DFT results

compound, system, functional, remark, Rh 3d5/2 core-level binding energy relative to E_F (calibrated against one experimental peak) [eV], Rh 3d5/2 relative binding energy (substrate line set to zero) [eV], "Rh 3d5/2 core-level shift excluding final-state screening, relative to the same line of the substrate [eV]", final-state (screening) contribution to the Rh 3d5/2 binding energy shift from the substrate line [eV]
bare Rh(111) surface, "surface Rh atom (bonded to 9 Rh, and to I and Ti of the adsorbate; 0.1 Å above the adsorbate-free surface's top heavy atom; one of 3 alike) beside reacted TiI4 (split into I3Ti (on Rh) and I (on Rh)), coverage 1.01 per nm²", r2SCAN ΔSCF on r2SCAN+rVV10 geometries, "its lab check passed, but had no case like this; other products may be lower", 306.95, -0.27, -0.39, 0.12